Simulation summary

[PBEsol ΔSCF on HSE06 geometries] SiO2 (nitrided) on SiC (4H polytype, (11-20) plane), Si atom (bonded to 1 H at 1.78 Å and 4 C at 1.89 to 1.95 Å; bonded to the added H; 6.8 Å into the 4H-SiC from the interface) at interstitial H (charge -1; 6.8 Å into the 4H-SiC from the interface) in a stack (remark: atoms' shifts narrowly missed their lab check; one small model of the interface; the frozen core made Si's shifts 12% too large in test molecules): Si 2p binding energy shift with respect to the same atom without the defect = -0.53 eV, initial-state Si 2p binding energy shift relative to the same atom in the defect-free structure = -0.47 eV, ΔE_B^final(Si 2p), screening term only, vs. the same atom without the defect = -0.06 eV
[PBEsol ΔSCF on HSE06 geometries] SiO2 on GaN(1-100), Si atom (bonded to 1 H at 1.44 Å and 3 O at 1.58 to 1.63 Å; bonded to the added H; 1.9 Å into the amorphous SiO2 from the interface) at an N vacancy with added 2 H (charge +1; 0.3 Å into the amorphous SiO2 from the interface) in a stack (remark: atoms' shifts narrowly missed their lab check; one small model of the interface; atoms move off their sites; a lower structure may be missing; the frozen core made Si's shifts 12% too large in test molecules): Si 2p core-level shift with respect to the mean binding energy in the interior of a-SiO2 without the defect = -0.26 eV, Si 2p ΔBE (initial-state part, ref. mean BE inside a-SiO2 without the defect) = 0.21 eV, ΔBE(Si 2p), final-state component, w.r.t. avg. BE inside defect-free a-SiO2 = -0.47 eV
[r²SCAN ΔSCF on HSE06 geometries] SiO2 on Si0.5Ge0.5(001) biaxially strained to the Si lattice constant, Si atom (bonded to 1 O at 1.66 Å, 2 Si at 2.36 to 2.61 Å and 1 Ge at 2.40 Å; 1.4 Å from the defect's centre; 0.8 Å into the Si0.5Ge0.5 from the interface) at an O vacancy (charge 0; 0.4 Å into the Si0.5Ge0.5 from the interface) in a stack (remark: atoms' shifts narrowly missed their lab check; one small model of the interface; the alloy is an ordered stand-in; the frozen core made Si's shifts 12% too large in test molecules): Si 2p binding energy shift with respect to the same atom without the defect = -0.66 eV
[HSE06 ΔSCF on r²SCAN geometries] Si, indium–nickel defect pair (In_Si–Ni_i), charge +1, atom: Si with 1 Ni at 2.32 Å, 3 Si at 2.33 to 2.36 Å and 1 In at 2.73 Å, 2.3 Å from the defect (remark: such values missed their lab check; one k-point can split like atoms by about 0.3 eV; the frozen core may make Si's shifts 10 to 20% too large; less sure, as charge may have moved towards the hole): Si 2p core-level binding energy shift from the defect-free crystal = 0.22 eV
[PBEsol ΔSCF on r²SCAN geometries] amorphous SiO2 sandwiched between W(110) electrodes with 1.8 additional O atoms/nm², Si atom (bonded to 3 O at 1.65 to 1.70 Å and 2 W at 2.61 to 3.08 Å; 1.1 Å from the defect's centre; 2.4 Å into the amorphous SiO2 from the electrode's outer plane) at an O vacancy (1.7 Å into the amorphous SiO2 from the electrode's outer plane) in a stack (remark: atoms' shifts narrowly missed their lab check; one small model of the interface; the stack has a lower, rebuilt form; the shift's zero is unsure by a few tenths of an eV; the frozen core made Si's shifts 12% too large in test molecules): ΔE_B(Si 2p) relative to the mean E_B 3 to 5.5 Å from the metal in amorphous SiO2 without the defect = -1.33 eV, initial-state binding-energy shift ΔE_init of Si 2p w.r.t. the site average in pristine a-SiO2 at a distance of 3 to 5.5 Å from the metal = -0.35 eV, Si 2p final-state shift relative to the mean line of defect-free amorphous SiO2 between 3 and 5.5 Å from the metal = -0.98 eV
[PBEsol ΔSCF on HSE06 geometries] (001)Si/SiO2 structure (model no. 3), Si atom (bonded to 3 Si at 2.30 to 2.42 Å; 2.5 Å from the defect's centre; 2.3 Å into the Si from the interface) at a Si vacancy with added 2 H (charge -1; spin moment 1 μB; 3.4 Å into the Si from the interface) in a stack (remark: atoms' shifts narrowly missed their lab check; one small model of the interface; the mean of any spin-split line; the frozen core made Si's shifts 12% too large in test molecules): Si 2p binding energy shift with respect to the same atom without the defect = -0.83 eV
[PBEsol ΔSCF on r²SCAN geometries] monoclinic HfO2 in P21/c, silicon–tantalum defect pair (Si_Hf–Ta_Hf), charge +1, atom: Si with 4 O at 1.64 to 1.72 Å, part of the defect (remark: such values missed their lab check; the frozen core may make Si's shifts 10 to 20% too large): Si 2p XPS chemical shift vs. Si on the Hf site (q = 0) = 0.13 eV
[PBEsol ΔSCF on r²SCAN geometries] hexagonal La2O3 in P-3m1, silicon–strontium defect pair (Si_La–Sr_La), charge -2, atom: Si with 3 O at 1.71 to 1.82 Å, part of the defect (remark: such values missed their lab check; the frozen core may make Si's shifts 10 to 20% too large): Si 2p XPS chemical shift vs. Si on the La site (q = +1) = -1.52 eV
[r²SCAN ΔSCF] wurtzite AlN in P63mc, Ga on Al's site next to Si on Al's site, charge -1, atom: Si with 4 N at 1.68 to 1.80 Å, part of the defect (remark: such values missed their lab check; the frozen core may make Si's shifts 10 to 20% too large): Si 2p XPS chemical shift vs. Si on the Al site (q = +1) = -1.38 eV, initial-state Si 2p binding-energy shift with respect to the Si_Al defect with charge +1 = -1.31 eV, final-state contribution to the Si 2p core-level shift relative to Si on the Al site in charge state +1 = -0.07 eV
[PBEsol ΔSCF on r²SCAN geometries] 4H-CSi, beryllium at the carbon position, 4H polytype, charge +4, on the C site with 4 Si at 1.89 Å, atom: Si with 3 C at 1.82 to 1.89 Å and 1 Be at 2.32 Å, 2.1 Å from the defect (remark: such values missed their lab check; the frozen core may make Si's shifts 10 to 20% too large): Si 2p XPS chemical shift vs. the equivalent site in the defect-free crystal = 1.82 eV, Si 2p BE shift referenced to the mean over Si sites in the pristine host = 1.84 eV
[PBEsol ΔSCF on HSE06 geometries] Si4O5N2 film on the Si(001) substrate, Si atom (bonded to 1 H at 1.67 Å and 4 Si at 2.34 to 2.47 Å; bonded to the added H; 6.5 Å into the Si from the interface) at interstitial H (charge -1; 7.4 Å into the Si from the interface) in a stack (remark: atoms' shifts narrowly missed their lab check; one small model of the interface; the frozen core made Si's shifts 12% too large in test molecules): Si 2p binding energy shift with respect to the same atom without the defect = -0.42 eV, initial-state Si 2p binding energy shift relative to the same atom in the defect-free structure = -0.43 eV, ΔE_B^final(Si 2p), screening term only, vs. the same atom without the defect = 0.01 eV
[r²SCAN ΔSCF on HSE06 geometries] orthorhombic-phase (100) Hf0.5Zr0.5O2 on top of a-SiO2, Si atom (bonded to 3 O at 1.62 to 2.17 Å and 1 H at 1.64 Å; bonded to the added H; 0.2 Å into the amorphous SiO2 from the interface) at an O vacancy with added 2 H (charge -2; 0.1 Å into the amorphous SiO2 from the interface) in a stack (remark: atoms' shifts narrowly missed their lab check; one small model of the interface; the alloy is an ordered stand-in; the frozen core made Si's shifts 12% too large in test molecules): Si 2p core-level shift with respect to the mean binding energy in the interior of a-SiO2 without the defect = -2.58 eV
[r²SCAN ΔSCF on HSE06 geometries] pseudomorphic Si on Si0.75Ge0.25(001), Si atom (bonded to 1 H at 1.70 Å and 4 Si at 2.35 to 2.54 Å; bonded to the added H; 0.9 Å into the Si from the interface) at interstitial H (charge -1; 1.9 Å into the Si from the interface) in a stack (remark: atoms' shifts narrowly missed their lab check; one small model of the interface; the frozen core made Si's shifts 12% too large in test molecules; includes this model's interface dipole): Si 2p XPS peak shift towards higher binding energy from the mean peak position inside defect-free Si0.75Ge0.25 = -0.42 eV
[HSE06 ΔSCF] m-HfO2(001) on a-SiO2, Si atom (bonded to 3 O at 1.66 to 1.71 Å and 1 Hf at 3.08 Å; 1.3 Å from the defect's centre; 0.7 Å into the amorphous SiO2 from the interface) at an O vacancy (charge 0; 0.6 Å into the amorphous SiO2 from the interface) in a stack (remark: atoms' shifts narrowly missed their lab check; one small model of the interface; the frozen core made Si's shifts 12% too large in test molecules): Si 2p core-level shift with respect to the mean binding energy in the interior of a-SiO2 without the defect = -2.14 eV
[HSE06 ΔSCF on r²SCAN geometries] zinc-blende AlAs in F-43m, C on As's site next to Si on Al's site, charge 0, atom: Si with 1 C at 1.90 Å and 3 As at 2.45 Å, part of the defect (remark: such values missed their lab check; one k-point can split like atoms by about 0.3 eV; the frozen core may make Si's shifts 10 to 20% too large): Si 2p XPS chemical shift vs. Si on the Al site (q = +1) = -0.24 eV
[r²SCAN ΔSCF on HSE06 geometries] amorphous SiO2 capped with amorphous Al2O3, Si atom (bonded to 4 O at 1.56 to 1.77 Å; 2.7 Å from the defect's centre; 1.2 Å into the amorphous SiO2 from the interface) at an O vacancy (charge +2; 2.9 Å into the amorphous SiO2 from the interface) in a stack (remark: atoms' shifts narrowly missed their lab check; one small model of the interface; the frozen core made Si's shifts 12% too large in test molecules): Si 2p binding energy shift with respect to the same atom without the defect = 2.09 eV